DFT results

With r2SCAN, we obtain for Al2Ba3Ge2 in Immm a percent change of axes for 1 percent of volume (a) of 0.28, a percent change of axes for 1 percent of volume (b) of 0.36 and a percent change of axes for 1 percent of volume (c) of 0.36.
Calculations on Sc2Co3Si in P63/mmc with r2SCAN yield a percent change of axes for 1 percent of volume (a) of 0.28 and a percent change of axes for 1 percent of volume (c) of 0.43.
Calculations on CuSr2O2Br in R-3m with r2SCAN yield a percent change of axes for 1 percent of volume (a) of 0.31 and a percent change of axes for 1 percent of volume (c) of 0.37.
With r²SCAN+U, we obtain for VBaF4 in Cmcm a percent change of axes for 1 percent of volume (a) of 0.19, a percent change of axes for 1 percent of volume (b) of 0.76 and a percent change of axes for 1 percent of volume (c) of 0.05.
Calculations on ZnPt5P in P4/mmm with r2SCAN yield a percent change of axes for 1 percent of volume (a) of 0.32 and a percent change of axes for 1 percent of volume (c) of 0.37.
Calculations on WInO4 in Cmmm with r²SCAN+U yield a percent change of axes for 1 percent of volume (a) of 0.33, a percent change of axes for 1 percent of volume (b) of 0.49 and a percent change of axes for 1 percent of volume (c) of 0.18.
With r²SCAN+U, we obtain for Ni4CaO8 in R-3m a percent change of axes for 1 percent of volume (a) of 0.20 and a percent change of axes for 1 percent of volume (c) of 0.60.
With r2SCAN, we obtain for GaInZnS4 in I-4 a percent change of axes for 1 percent of volume (a) of 0.38 and a percent change of axes for 1 percent of volume (c) of 0.24.
Calculations on Ba2PO3N in Pnma with r2SCAN yield a percent change of axes for 1 percent of volume (a) of 0.26, a percent change of axes for 1 percent of volume (b) of 0.37 and a percent change of axes for 1 percent of volume (c) of 0.37.
With r2SCAN, we obtain for Gd2SCl4 in C2/c a percent change of axes for 1 percent of volume (a) of 0.52, a percent change of axes for 1 percent of volume (b) of 0.33 and a percent change of axes for 1 percent of volume (c) of 0.15.
Calculations on ordered Sc3.5In1.5N in Cmmm with r2SCAN yield a percent change of axes for 1 percent of volume (a) of 0.31, a percent change of axes for 1 percent of volume (b) of 0.42 and a percent change of axes for 1 percent of volume (c) of 0.27.
Calculations on HgCuAgSiS4 in I-4 with r2SCAN yield a percent change of axes for 1 percent of volume (a) of 0.29 and a percent change of axes for 1 percent of volume (c) of 0.43.
With r2SCAN, we obtain for InCuLa in P-62m a percent change of axes for 1 percent of volume (a) of 0.42 and a percent change of axes for 1 percent of volume (c) of 0.15.
With r2SCAN, we obtain for ZrO2 in P42/nmc a percent change of axes for 1 percent of volume (a) of 0.24 and a percent change of axes for 1 percent of volume (c) of 0.51.
Calculations on Ni2Ta in I4/mmm with r2SCAN yield a percent change of axes for 1 percent of volume (a) of 0.35 and a percent change of axes for 1 percent of volume (c) of 0.31.
With r2SCAN, we obtain for Ni2Ce3B2N3 in I4/mmm a percent change of axes for 1 percent of volume (a) of 0.34 and a percent change of axes for 1 percent of volume (c) of 0.31.